Simulation summary

Within DFT-PBE, scandium orthoaluminate (R32, No. 155) (-1.2% strain applied along the [0001] axis) is found to have an avg. transverse strain εT of 0.282 %.
manganese monotelluride (P63/mmc, No. 194) (+1% biaxial strain parallel to (11-20)) was studied in DFT-PBEsol, where its length of lattice vector a equals 3.995 angstrom, its volumetric mass density equals 7.075 g/cm3, its mean nearest-neighbour distance equals 2.773 angstrom, its shortest center-to-vertex distance in the Mn coordination polyhedron equals 2.773 angstrom and its strain component in the direction normal to (11-20) equals -0.617 %. In the lab, unstrained MnTe (NiAs type (B8), P63/mmc) shows a = 4.13, c = 6.71 Å. In the lab, unstrained MnTe (hexagonal, P63/mmc) shows a density of 6 g/cm³ (298 K).
Within DFT (LDA), HfTiZr2O8 (P-42m, No. 111) (-3% strain along [001], no Poisson relaxation) is found to have a calculated minimum direct energy gap of 3.389 eV.
Within LDA (VWN), Ta4NbC5 (R-3m, No. 166) (-2% strain applied along the [0001] axis) is found to have an electronic density of states near the Fermi level (within about 0.2 eV) of 0.358 states/eV per atom.
PdNiSi2 (Pmc21, No. 26) (+1% strain applied along the [001] axis) was studied in DFT-PBEsol, where its mean atomic volume equals 13.2 Å³/atom.
Within DFT-PBE, Sc6Fe16Ge7 (Fm-3m) is found to have an E_form of -0.31 eV per atom.
Within MACE-MPA-0 (machine-learned potential), TiSiC2 (P63mc) is found to have a VRH shear modulus G of 60.18 GPa, a VRH-averaged elastic modulus E of 161.2 GPa, an elastic stiffness coefficient c11 of 277.9 GPa, an elastic stiffness coefficient c12 of 167.9 GPa, an elastic stiffness coefficient c13 of 96.16 GPa and an elastic stiffness coefficient c33 of 248.8 GPa.
Within rSCAN, antiperovskite Ti3InC (Pm-3m) is found to have an E_form of -0.67 eV per atom.
hafnium zirconate (I41/a, No. 88) was studied in DFT-PBE, where its mean atomic volume equals 11.4 Å³/atom.
Ti2Nb3MoN6 (Cm, No. 8) was studied in PET-OMat-S (machine-learned potential) (remark: without LO-TO splitting), where its ω_max(Γ) equals 610 1/cm.
Within DFT-PBEsol, lead zirconate titanate 50/50 (P4mm, No. 99) is found to have a mean atomic volume of 13.5 Å³/atom.
Within PBE+U, Cs2Ni2As2O7 (Imm2, No. 44) is found to have a length of lattice vector a of 5.659 angstrom, a unit-cell parameter b of 10.05 angstrom and a unit cell dimension c of 9.279 angstrom.
Within PET-MAD-S 1.6 (machine-learned potential), TaWMo4P6 (Pmm2, No. 25) (+1.6% biaxial strain parallel to (010)) is found to have an energy difference ΔE with respect to the unstrained lattice of 7.739 meV atom⁻¹ and a ⟨σ∥⟩ (tension positive) of 5.202 GPa.
Within DFT-PBE, CdZn3S2Te2 (Cmm2, No. 35) (+0.5% strain applied along the [001] axis) is found to have an effective mass of electrons of 0.09 m_0.
beta-Ti3Au was studied in rVV10, where its E_form equals -0.32 eV per atom.
Within DFT-PBE, Al4SbAs3 (P-43m, No. 215) is found to have a volumetric mass density of 3.763 g/cm3, a mean nearest-neighbour distance of 2.521 angstrom, a length of lattice vector a of 5.853 angstrom and an average Al-site bond length (4 nearest neighbors) of 2.536 angstrom.
Within DFT-PBEsol, RbLi4La (P6/mmm, No. 191) (-3% strain along [0001], no Poisson relaxation) (remark: without LO-TO splitting) is found to have an ω_max(Γ) of 316 1/cm.
Within MACE-MPA-0 (machine-learned potential), a two-dimensional (2D) nanosheet of TaSeS is found to have an E_form of -0.96 eV per atom.
Ni3SO6 (R3, No. 146) (+0.75% biaxial strain parallel to (0001)) was studied in MACE-MPA-0 (machine-learned potential) (remark: not the ground state), where its mean atomic volume equals 9.5 Å³/atom.
Ge4TeSe3 (R3m, No. 160) was studied in DFT-PBEsol, where its lowest zone-center optical phonon frequency (negative if imaginary) equals 53.62 1/cm.
Within PET-OMat-S (machine-learned potential), C54 TiSi2 (Fddd) (+2% biaxial strain in the (001) plane, other dimensions held) is found to have an energy difference ΔE with respect to the unstrained lattice of 10.05 meV atom⁻¹ and a ⟨σ∥⟩ (tension positive) of 5.478 GPa.
Within rVV10, Na6SbBi (P-6m2, No. 187) (+1% strain along [1-100], no Poisson relaxation) is found to have a calculated band gap of 0.00 eV.
Within optB88-vdW, Ge2Bi2Te5 (Cm, No. 8) (+3% biaxial strain in (010), no Poisson relaxation) is found to have an energy difference ΔE with respect to the unstrained lattice of 10.37 meV atom⁻¹ and a ⟨σ∥⟩ (tension positive) of 1.441 GPa.
Mg2Cd2HgSe5 (P3m1, No. 156) was studied in PET-OMat-S (machine-learned potential), where its E_form equals -0.78 eV per atom.
Within DFT (LDA), rubidium fluorosulfite (P21/m, No. 11) (+1% biaxial strain parallel to (001)) is found to have a calculated minimum direct energy gap of 4.063 eV.
Within DFT-PBE, AuAlSbCl (R3m, No. 160) (at 1.5 GPa) is found to have a calculated band gap of 0.00 eV.
Within DFT-PBE, TiHfN2 (P-6m2, No. 187) is found to have an E_form of -1.53 eV per atom.
Within DFT (LDA), HfSnO4 (R-3m) is found to have a calculated band gap of 2.24 eV.
Within PBE+U, MnGaB3O7 (Cmme, No. 67) is found to have a net magnetic moment μ of 0.00 μ_B/atom.
SrCaCd4Bi4 (P2/m, No. 10) (-3% biaxial strain parallel to (001)) was studied in DFT-PBEsol, where its length of lattice vector a equals 7.486 angstrom, its unit-cell parameter b equals 4.661 angstrom, its unit cell dimension c equals 8.494 angstrom, its volumetric mass density equals 7.918 g/cm3, its mean nearest-neighbour distance equals 3.000 angstrom and its shortest center-to-vertex distance in the Bi coordination polyhedron equals 2.919 angstrom.
Ba2LaSbO6 (R-3, No. 148) (+2% biaxial strain parallel to (0001)) was studied in DFT-PBE, where its energy difference ΔE with respect to the unstrained lattice equals 7.935 meV atom⁻¹ and its ⟨σ∥⟩ (tension positive) equals 3.810 GPa.
Within DFT (LDA), TaRuS4 (P21/c, No. 14) (at 5 GPa) is found to have an electronic density of states near the Fermi level (within about 0.4 eV) of 0.495 states/eV per atom.